1. gaseous HfCpF3, name: (cyclopentadienyl)trifluorohafnium: ωB97X-D3(BJ) minimum Hf–C distance between central atom and ligand 2.494 Å, maximum centre-to-ligand Hf–C distance 2.502 Å, Hf–F distance (center to ligand) 1.921 Å, lowest value of ∠Cp_cent–Hf–F 113 degrees, ∠(Cp–Hf–F)_max 114 degrees, θ(F–Hf–F) 105 degrees
2. adsorbate-free Ru(0001), C atom (bonded to H, O and 2 C) of intact adsorbed iPrOH, areal coverage of 0.99 per square nanometer: r²SCAN+rVV10 length of the C–H bond 1.11 Å, length of the C–O bond 1.46 Å, shortest C-C bond distance 1.50 Å, C-C bond length (max) 1.51 Å, perpendicular height above the outermost heavy atom of the adsorbate-free substrate 3.0 Å
3. gas-phase dissociative ionization e⁻ + ZnEt2(AsH3) → ZnEt(AsH3) + C2H5⁺ + 2 e⁻: ωB97M-V//ωB97X-D3(BJ) (remark: not checked against measurements) 0 K thermochemical threshold energy 10.86 eV
4. amorphous SiO2 with 4.1 OH per nm², reaction acetone → C3H6O* (in which the surface's O-Si bond parts), 1.45 nm² cell, gas at 10 Pa: transition-state theory on rev-vdW-DF2//r²SCAN+rVV10 (remark: this method missed its lab check on sticking probabilities; one patch of a glass that a learned potential made; the slab has a lower form; with estimated vibrations) Arrhenius activation energy at 250 °C, relative to the adsorbed state 2.03 eV, log10[k(250 °C)/s⁻¹] for the adsorbed precursor state reacting -8.2, log10 kr (reverse reaction, kr in s⁻¹) at 250 °C -6.2, decadic logarithm of the reaction probability per incident molecule at 250 °C -15.8
5. the reaction Rh(acac)(CO)2* → Rh(acac)(CO)* + CO* on Rh(111), acac: acetylacetonate: harmonic transition-state theory on RPBE//rev-vdW-DF2 log10 k_fwd (s⁻¹) at 200 °C 10.6, log10 k_fwd (s⁻¹) at 300 °C 11.0, log10 k_fwd (s⁻¹) at 400 °C 11.3, common logarithm of the rate constant of the back reaction in s⁻¹ per site, at 300 °C and unit coverages 9.3, log10 of the reactive sticking coefficient at 300 °C -2.6
6. NiAl (space group Pm-3m), substitutional V on the Ni sublattice at an anti-phase boundary on (110), R = 1/2[1-11], after in-plane sliding away from the ideal structure: r2SCAN meta-GGA magnetic moment of the vanadium atom on the lattice site closest to the fault 1.85 μB, μ(V) far from the fault 2.01 μB
7. AlSb (space group F-43m), Mg on Al's site, charge -1, no free-carrier scattering, 1e20 defects/cm³, 300 K, relaxation-time approximation: PBEsol (partly with r²SCAN force constants) + T-matrix and Boltzmann transport (remark: the same calculation in r2SCAN missed its lab check on dopants that give free carriers; the defect's scattering is probably a little low) vibrational frequency below which modes carry 50% of the phonon heat flux 1.1 THz, phonon mean-free-path threshold below which 50% of heat conduction occurs 550 nm
8. decomposition of adsorbed MoOI3 to adsorbed MoOI2 and adsorbed I on the silicon-terminated (10-11) face of hexagonal MoSi2: RPBE//rev-vdW-DF2 (remark: the surface itself rearranges) reaction barrier measured from the adsorbed reactant 0.00 eV
9. dissociation of adsorbed Al(N(CH3)2)2F into adsorbed Al(N(CH3)2)F and N(CH3)2 on Al/Ir-terminated IrAl(110): harmonic transition-state theory on rev-vdW-DF2 (remark: this method missed its lab check on barriers) log10 k_fwd (s⁻¹) at 200 °C 4.9, log10 k_fwd (s⁻¹) at 300 °C 6.4, log10 k_fwd (s⁻¹) at 400 °C 7.5, common logarithm of the rate constant of the back reaction in s⁻¹ per site, at 300 °C and unit coverages 7.0, log10 of the reactive sticking coefficient at 300 °C 0.0
10. Ga-Sb bond oxidation in an aqueous medium with Br2 as the oxidizing agent (GaSb represented by a GaCl2(H2O)-SbH2 cluster), explicit solvation by 3 extra waters, 1 molar etchant, oxidation in more than one elementary step: r²SCAN-D4/SMD//B3LYP-D4 (remark: this method missed its lab check; includes the metal's uptake of water; the metal may hold too few waters) complexation free energy at 25 °C (reactant complex minus separated reactants) -21.9 kJ/mol, Gibbs energy of the first intermediate relative to the separated reactants (with the bond whole and no new group other than water on the metal after the oxidant has split, 25 °C) -151.2 kJ/mol, Gibbs energy of the second intermediate relative to the separated reactants (with the bond whole and no new group other than water on the metal after the oxidant has split, 25 °C) -189.7 kJ/mol, free energy at 25 °C of the third activated complex (cleavage of the Ga-Sb bond) with the separated reactants taken as zero -184.3 kJ/mol, G(product complex) − G(separated reactants) at 25 °C -244.0 kJ/mol
11. O-covered Ir(111) (0.25 ML, fcc sites, 2×2), surface Ir atom (bonded to O and 9 Ir, and to Mg of the adsorbate; 1.3 Å below the adsorbate-free surface's top heavy atom) beside intact adsorbed MgCp2, areal coverage of 0.98 per square nanometer: PBEsol ΔSCF on r²SCAN+rVV10 geometries (remark: its lab check passed, but had no case like this; partly dissociated, with a bond stretched by over 18%) Ir 4f7/2 binding energy (referenced to the Fermi level, calibrated to one measured line) 60.64 eV, ΔBE(Ir 4f7/2) vs. the substrate peak -0.17 eV
12. Al3Ti (space group I4/mmm), free-standing 1.07 nm thick (001) film, D022 structure, 5 atomic layers, both faces Al-terminated, 300 K, current along [010]: r2SCAN meta-GGA (remark: not checked against measurements) ballistic conductance per unit width for a Fermi level shift of -0.2 eV 5.54 G₀/nm, ballistic conductance per unit width for a Fermi level shift of -0.1 eV 5.69 G₀/nm, ballistic conductance per unit width for a Fermi level shift of +0.1 eV 4.93 G₀/nm, ballistic conductance per unit width for a Fermi level shift of +0.2 eV 4.75 G₀/nm